Calculations on an O vacancy near the interfaces of HfO2 over SiO2 on Si(001) (0.3 Å into the Si from interface 1, the upper (001) face of Si against SiO2, total charge 0, reaction: among the atoms of Si-Si + HCl, a step that breaks Si-Si, Hf-Cl and O-H and forms Si-H, Si-Cl and Si-H) with HISS (remark: one path at one site in one model; an end point may not be fully relaxed; the path dips below its end; not checked against measurements) yield a FS energy referenced to the separated reactants, neutral site and gas-phase HCl of 0.21 eV.

With rev-vdW-DF2, we obtain for OCFO* on Cu(111) (remark: this method missed its lab check) a formation energy with H2O(g), CH4(g), HF(g) and H2(g) as reference species of 1.80 eV.

Calculations on nitrogen incorporated on the carbon sublattice paired with interstitial fluorine in 4H-carborundum (4H polytype, charge 0, on the C site with 4 Si at 1.89 Å, atom: N with 4 Si at 1.82 to 2.02 Å and 1 F at 2.21 Å, part of the defect) with HSE06 ΔSCF on r2SCAN geometries (remark: such values missed their lab check) yield a N 1s core-level shift with respect to N_C in the +1 charge state of -0.98 eV.

With ωB97M-V//ωB97X-D3(BJ), we obtain for gaseous C2H7Si2 (SMILES [CH]1[SiH2]C[SiH2]1) (remark: not checked against measurements) an adiabatic electron affinity of 1.80 eV.